First-principles data

Within DFT-HSE06, Ga on the Si site (Ga_Si) in trigonal Sn3Ge8Si in P3m1 (1 in 4) is found to have a calculated gap between filled and empty levels of 0.000 eV.

Within SevenNet-0 (machine-learned potential), triclinic Ti3W5O16 in P1 (remark: doubtful: it relaxed to a cell whose proportions differ from the given one's by over 8%) is found to have a shear modulus (Hill average) of 48.57 GPa, a Young's modulus (Hill average) of 132.3 GPa, a highest zone-centre vibration of the computed cell of 569.8 cm⁻¹, a Poisson's ratio (Hill average) of 0.362, a longitudinal speed of sound in a polycrystal of 5.211 km/s and a transverse speed of sound in a polycrystal of 2.425 km/s.

the tetragonal CaZn4Al2 (101) surface in I4/mmm (8.2 Å film) was studied in DFT-r2SCAN (remark: doubtful), where its density of states within about 0.2 eV of the Fermi level equals 0.415 states/eV per atom.

Within rVV10, a neutral Ta vacancy (V_Ta) in triclinic Ta2Sn3Se10 in P-1 (30-atom cell, from the pure elements) is found to have a formation energy of 3.26 eV.

orthorhombic TiCu2Ag6 in Immm was studied in HSEsol (remark: doubtful: the run may have ended in a false, metastable or unconverged electronic or spin state), where its density of states within about 0.4 eV of the Fermi level equals 0.374 states/eV per atom, its spin polarisation near the Fermi level equals 19.44 % and its largest spin moment on one atom equals 1.394 μB.

Within DFT-HSE06, monoclinic Ba2GeAs2 in P21/c is found to have a median energy of the optical transitions of 3.674 eV.

A 2D sheet of rhombohedral AsP in R-3m (2 layers) was studied in r2SCAN+D3(BJ), where its cleavage energy equals 0.53 J/m2.

Neutral antisite Au on the I sublattice (Au_I) in rhombohedral Sr4AuN2I in R-3m (32-atom cell) was studied in BEEF-vdW, where its calculated widest gap near the Fermi level equals 0.847 eV and its calculated gap between filled and empty levels equals 0.847 eV.

Within DFT-r2SCAN, Zr2ScIr6Co3 in C2/m is found to have a formation energy of -0.54 eV/atom.

tetragonal MnGa3 in P42/mnm was studied in MACE-MPA-0 (machine-learned potential), where its shear modulus (Hill average) equals 44.08 GPa, its Young's modulus (Hill average) equals 112.8 GPa, its elastic constant C11 equals 125.3 GPa, its elastic constant C12 equals 52.61 GPa, its elastic constant C13 equals 70.60 GPa and its elastic constant C33 equals 131.1 GPa.

Within LDA+U, a (100) film of Pb2SnS3 (about 8 Å thick ({110} on the underlying cubic axes)) is found to have an ionization potential of 4.77 eV.

The (100) surface of LaNbMnGe2 in I-4m2 (4.0 Å film) was studied in HSE12, where its magnetic moment equals 0.20 μB/atom.